* AuCu₅Ga₂ (I4/mmm, no. 139): GGA-PBEsol formation energy -0.09 eV/atom
* HfAl2Si (I4/mmm): HSE06 formation energy -0.42 eV/atom